DFT results

Compound, Symmetry, Method, Result
Ti₄GeSe₈, R3̄m, r2SCAN, "Ti 3d orbital occupancy per atom 2.7; titanium 3d band centre (filled states only, Fermi level at zero) -2.96 eV; Ge 4s orbital occupancy per atom 1.8; germanium 4s band centre (filled states only, Fermi level at zero) -7.75 eV; Ge 4p orbital occupancy per atom 1.8; Se 4p orbital occupancy per atom 4.5"
Sr3Mg4In4, Immm, r2SCAN, "In 5s orbital occupancy per atom 1.6; indium 5s band centre (filled states only, Fermi level at zero) -5.34 eV; In 5p orbital occupancy per atom 3.4; indium 5p band centre (filled states only, Fermi level at zero) -1.39 eV"
C₁₂H₁₃F₃N₂O₄, P2₁, r2SCAN+rVV10, C 2p orbital occupancy per atom 2.5; VBM-referenced center of mass of the occupied C 2p partial DOS -4.68 eV; H 1s orbital occupancy per atom 0.6; VBM-referenced center of mass of the occupied H 1s partial DOS -5.53 eV; O 2p orbital occupancy per atom 4.5; VBM-referenced center of mass of the occupied O 2p partial DOS -3.38 eV
Fe₃CrSb₂(PO₄)₆, R3, r2SCAN+U, Sb 5p orbital occupancy per atom 1.3; VBM-referenced center of mass of the occupied Sb 5p partial DOS -4.67 eV; P 3p orbital occupancy per atom 1.0; VBM-referenced center of mass of the occupied P 3p partial DOS -5.55 eV; O 2p orbital occupancy per atom 5.1; VBM-referenced center of mass of the occupied O 2p partial DOS -3.47 eV
NaCaMn2(HPO4)2(PO4), C2/c, r2SCAN+U, O 2p orbital occupancy per atom 5.1; VBM-referenced center of mass of the occupied O 2p partial DOS -4.18 eV
C₂H₇N, P2₁/c, r2SCAN+rVV10, C 2p orbital occupancy per atom 3.1; VBM-referenced center of mass of the occupied C 2p partial DOS -4.59 eV; H 1s orbital occupancy per atom 0.6; VBM-referenced center of mass of the occupied H 1s partial DOS -4.99 eV; N 2p orbital occupancy per atom 4.1; VBM-referenced center of mass of the occupied N 2p partial DOS -3.80 eV
AgHg(SO4)2, C2/m, r2SCAN, Ag 4d orbital occupancy per atom 9.4; VBM-referenced center of mass of the occupied Ag 4d partial DOS -2.44 eV; Hg 5d orbital occupancy per atom 9.9; VBM-referenced center of mass of the occupied Hg 5d partial DOS -4.97 eV; S 3p orbital occupancy per atom 1.2; VBM-referenced center of mass of the occupied S 3p partial DOS -6.57 eV
TiCu4Zn5, P4/mmm, r2SCAN, "Ti 3d orbital occupancy per atom 3.2; titanium 3d band centre (filled states only, Fermi level at zero) -1.53 eV; Cu 3d orbital occupancy per atom 9.8; copper 3d band centre (filled states only, Fermi level at zero) -3.38 eV; Zn 3d orbital occupancy per atom 10; zinc 3d band centre (filled states only, Fermi level at zero) -7.62 eV"
V₂MoCr, R3̄m, r2SCAN, "V 3d orbital occupancy per atom 3.9; vanadium 3d band centre (filled states only, Fermi level at zero) -1.78 eV; Mo 4d orbital occupancy per atom 5.5; molybdenum 4d band centre (filled states only, Fermi level at zero) -2.36 eV; Cr 3d orbital occupancy per atom 5.1; chromium 3d band centre (filled states only, Fermi level at zero) -1.81 eV"
La₃NiRh₈, R3̄m, r2SCAN, "La 5d orbital occupancy per atom 2.2; lanthanum 5d band centre (filled states only, Fermi level at zero) -2.51 eV; La 4f orbital occupancy per atom 0.2; lanthanum 4f band centre (filled states only, Fermi level at zero) -1.69 eV; Ni 3d orbital occupancy per atom 8.7; nickel 3d band centre (filled states only, Fermi level at zero) -1.63 eV"
Sc₃Sb₂, Pnma, r2SCAN, "Sc 3d orbital occupancy per atom 1.9; scandium 3d band centre (filled states only, Fermi level at zero) -1.75 eV; Sb 5s orbital occupancy per atom 1.6; antimony 5s band centre (filled states only, Fermi level at zero) -9.87 eV; Sb 5p orbital occupancy per atom 4.0; antimony 5p band centre (filled states only, Fermi level at zero) -3.07 eV"
ClO₂ (chlorine dioxide), Pbca, r2SCAN+rVV10, Cl 3p orbital occupancy per atom 2.9; VBM-referenced center of mass of the occupied Cl 3p partial DOS -7.02 eV; O 2p orbital occupancy per atom 4.4; VBM-referenced center of mass of the occupied O 2p partial DOS -4.30 eV
LaIrIn, Pnma, r2SCAN, "In 5s orbital occupancy per atom 1.1; indium 5s band centre (filled states only, Fermi level at zero) -5.92 eV; In 5p orbital occupancy per atom 2.0; indium 5p band centre (filled states only, Fermi level at zero) -2.86 eV"
Ni₈Si₂B, C2/m, r2SCAN, "Ni 3d orbital occupancy per atom 8.9; nickel 3d band centre (filled states only, Fermi level at zero) -2.08 eV; Si 3p orbital occupancy per atom 3.1; silicon 3p band centre (filled states only, Fermi level at zero) -4.91 eV; B 2p orbital occupancy per atom 2.8; boron 2p band centre (filled states only, Fermi level at zero) -4.44 eV"
Y₃Zn₃Sn₂, Cmcm, r2SCAN, "Sn 5p orbital occupancy per atom 3.5; tin 5p band centre (filled states only, Fermi level at zero) -2.74 eV"
Na₂YPuO₆, R3, r2SCAN+U, Y 4d orbital occupancy per atom 1.1; VBM-referenced center of mass of the occupied Y 4d partial DOS -2.29 eV; Pu 6d orbital occupancy per atom 1.7; VBM-referenced center of mass of the occupied Pu 6d partial DOS -2.99 eV; Pu 5f orbital occupancy per atom 4.7; VBM-referenced center of mass of the occupied Pu 5f partial DOS -1.70 eV
CsRb₂Np₃O₁₂, R3̄m, r2SCAN, Np 5f orbital occupancy per atom 3.5; VBM-referenced center of mass of the occupied Np 5f partial DOS -2.16 eV; O 2p orbital occupancy per atom 4.4; VBM-referenced center of mass of the occupied O 2p partial DOS -2.29 eV
TiNb₄Al, P2₁/m, r2SCAN, "Ti 3d orbital occupancy per atom 2.7; titanium 3d band centre (filled states only, Fermi level at zero) -1.32 eV; Nb 4d orbital occupancy per atom 4.3; niobium 4d band centre (filled states only, Fermi level at zero) -1.64 eV; Al 3p orbital occupancy per atom 2.3; aluminum 3p band centre (filled states only, Fermi level at zero) -2.53 eV"
ZrRhAg₂, I4/mmm, r2SCAN, "Zr 4d orbital occupancy per atom 3.0; zirconium 4d band centre (filled states only, Fermi level at zero) -3.07 eV; Rh 4d orbital occupancy per atom 8.5; rhodium 4d band centre (filled states only, Fermi level at zero) -2.74 eV; Ag 4d orbital occupancy per atom 9.7; silver 4d band centre (filled states only, Fermi level at zero) -5.55 eV"
Sr₃USc₂As₆, C2/m, r2SCAN+rVV10, As 4p orbital occupancy per atom 4.2; VBM-referenced center of mass of the occupied As 4p partial DOS -1.43 eV
TbCd₃, P6₃/mmc, r2SCAN, "Tb 5d orbital occupancy per atom 3.0; terbium 5d band centre (filled states only, Fermi level at zero) -1.64 eV; Cd 4d orbital occupancy per atom 9.9; cadmium 4d band centre (filled states only, Fermi level at zero) -9.08 eV"
Hf₄Rh₅In, P4/mmm, r2SCAN, "In 5p orbital occupancy per atom 2.1; indium 5p band centre (filled states only, Fermi level at zero) -4.02 eV"
CoPt, Cmcm, r2SCAN, "Co 3d orbital occupancy per atom 7.6; cobalt 3d band centre (filled states only, Fermi level at zero) -3.08 eV; Pt 5d orbital occupancy per atom 9.0; platinum 5d band centre (filled states only, Fermi level at zero) -3.84 eV"
La2Pd3Al4Ge, P-4m2, r2SCAN, "La 5d orbital occupancy per atom 2.1; lanthanum 5d band centre (filled states only, Fermi level at zero) -2.26 eV; La 4f orbital occupancy per atom 0.2; lanthanum 4f band centre (filled states only, Fermi level at zero) -1.83 eV; Pd 4d orbital occupancy per atom 9.3; palladium 4d band centre (filled states only, Fermi level at zero) -3.59 eV"